DFT results

With r²SCAN on r²SCAN+rVV10 geometries, we obtain for a surface Hf atom (bonded to 6 O, and to N of the adsorbate; 1.1 Å below the adsorbate-free surface's top heavy atom) beside intact adsorbed aniline on (001)-oriented monoclinic HfO2 after surface hydroxylation (7.6 × 10¹⁴ OH/cm² in bridging sites) (coverage 0.95 per nm²) a ground-state Bader charge of Hf of 2.63 e and a final-state Bader charge of Hf, including the core-hole charge of 2.76 e.